| compound | case | theory | remark | infrared intensity (per cell, field normal to the surface) [km/mol] |
|---|---|---|---|---|
| (2×1)-reconstructed Si(100) surface with each dimer capped by one OH and one H and all OH on the same side of the row | band of the rock of CH2 bonded to C and N (mixed with the rock of CH3 bonded to C; the lower in wavenumber of 2 such; 3 modes per cell) at the reacting site after the step O-H* + Hf(NEtMe)4 → O-Hf(NEtMe)3* + HNEtMe, 1.2 nm² per periodic cell | rev-vdW-DF2 | not checked against measurements; the product may have lower forms | 2.9 |
| α-cristobalite SiO2(101) with 4.9 Si-H per nm² | band of the bend of SiH bonded to three O (mixed with the motion of the slab's own bonds; 16 modes per cell), 1.6 nm² cell | DFT-PBEsol | not checked against measurements | 48 |